Computed values

crystal; symmetry; case; theory; median vg of heat-carrying phonons along the κ_max direction [km s⁻¹]; median lifetime of heat-carrying phonons along the direction of highest thermal conductivity [ps]
AgInW2O8 (silver indium tungstate); C2/c; at 600 K; r2SCAN; 1.9; 4.3
Ba2LaAlTe5; Cmc21; at 300 K; r²SCAN+rVV10; 1.2; 9.6
Sr4PBr5; C2/m; at 300 K; r²SCAN+rVV10; 1.2; 7.1
CuP4Se4I; Cmce; at 300 K; r²SCAN+rVV10; 1.1; 6.4